Computed values

[r2SCAN+SOC] CaPt3P [Pm], neutral Ca vacancy, 30-atom cell, from the pure elements (remark: doubtful: it includes the strain energy of another functional's geometry): energy of formation = 3.71 eV
[r2SCAN meta-GGA] ZrCr2Al4 [I4/mmm], neutral Al-on-Cr antisite (Al_Cr), 28-atom host supercell: average outward movement of the atoms coordinating the defect site = 0.050 Å, maximum host-atom displacement Δr_max = 0.064 Å
[GGA-PBEsol] (10-10)-oriented Ta5Mo surface [P-3m1], 15.9 Å thick: surface energy per unit area = 3.12 J/m²
[r2SCAN+rVV10] PbMn2I6 [C2/m], neutral I vacancy (V_I) (next to 1 Mn and 2 Pb), 36-atom host supercell: net spin magnetic moment per cell = 41 μ_B, max. atomic spin moment m_s = 4.648 μ_B